crystal & space group & case & functional & net spin moment of the cell [μB] & largest spin moment on one atom [μB] \\
\hline
tetragonal HgIn2S4 & I41/amd, no. 141 & neutral In vacancy (VIn), supercell size: 28 atoms & r2SCAN+D3(BJ)-ATM & 3 & 0.375 \\